DFT results

compound	symmetry	case	theory	remark	result	experimental value
PbLa2O4	Fd-3m	on the lattice of BaLa2O4	HSE06+BSE	doubtful	lowest direct exciton binding energy 0.559 eV; spectral position of the lowest-energy bright exciton 3.543 eV; index of refraction at 589 nm (excitons included) 2.293	-
thallium silver antimonide Tl2AgSb	Amm2, orthorhombic	at 0.5 GPa	r²SCAN	-	V/N 28.7 Å³ per atom	-
silver tin gallium fluoride AgSnGaF6	P3, trigonal	+0.75% biaxial strain in the (0001) plane	r2SCAN+rVV10	-	(0001) out-of-plane strain -0.655 %	-
Fe-Sn compound FeSn2	I4/mcm, tetragonal	+4.5% shear strain between [100] and [001]	HSE	-	density of states within about 0.2 eV of the Fermi energy 0.258 states/eV per atom; spin polarization near the Fermi level 6.45 %; highest spin magnetic moment among all atomic sites 2.671 Bohr magnetons	unstrained FeSn2 (C16 (CuAl2 type), I4/mcm): ordered moment = 1.64 μB (for Fe, 5 K)
face-centered cubic W	-	-	GGA-PBEsol	-	density of states within about 0.2 eV of the Fermi energy 1.265 states/eV per atom; average vF 4.851 10⁵ m/s	-
AlGeTe3	P-31m	-	evGW0@r2SCAN	-	computed Eg^dir 1.835 eV	-
W6AgSe8	R-3	on the lattice of Cr6AgSe8	SevenNet-l3i5 (machine-learned potential)	-	c44 25.06 GPa; Poisson's ratio (Hill) 0.408; speed of sound (longitudinal, polycrystalline) 3.390 km s⁻¹; transverse elastic wave velocity in the polycrystal 1.337 km s⁻¹; θD from elastic constants 169.6 K	-
manganese titanium aluminum sulfide Mn2Ti3AlS8	R-3m, rhombohedral	-	LDA	-	density of states within about 0.4 eV of the Fermi energy 0.632 states/eV per atom; spin polarization near the Fermi level -40.79 %; highest spin magnetic moment among all atomic sites 4.422 Bohr magnetons	-
Co-Pt-In compound Co4Pt5In	P4/mmm, tetragonal	-	HSE	-	net magnetic moment μ 1.02 μB per atom	-
Mg2C	Fm-3m	-1.5% biaxial strain in the (001) plane	r²SCAN	-	V/N 12.8 Å³ per atom	-
Zr-Zn-Al compound Zr2ZnAl	P4/mmm, tetragonal	-	LDA	-	c13 99.38 GPa; c33 169.4 GPa; c44 99.29 GPa; Poisson's ratio (Hill) 0.319; speed of sound (longitudinal, polycrystalline) 5.383 km s⁻¹; transverse elastic wave velocity in the polycrystal 2.775 km s⁻¹	-
Ga2TeSe	P63mc, hexagonal	-	r2SCAN+D3(BJ)	doubtful	average electron effective mass 0.14 mₑ	-
Pb2SSe	P4/mmm, tetragonal	-	LDA	doubtful: it includes the strain energy of another functional's geometry	relative energy vs. the Pmn21 polymorph -0.050 meV/atom	-
Fe-Al compound FeAl	Pm-3m, cubic	-0.8% biaxial strain in the (111) plane	EAM (force field)	-	E_strain 1.031 meV/atom; average in-plane stress (σxx + σyy)/2 (tensile > 0) -1.570 GPa	-
Zr-Ti-Mo compound Zr2TiMo9	Immm, orthorhombic	-	GGA-PBEsol	-	K0 221 GPa	-
molybdenum iridium nitride Mo3IrN	Pm-3m, cubic	on the lattice of Cr3IrN	GGA-PBEsol	-	Poisson's ratio (Hill) 0.303; speed of sound (longitudinal, polycrystalline) 8.916 km s⁻¹; transverse elastic wave velocity in the polycrystal 4.743 km s⁻¹; θD from elastic constants 715.6 K	-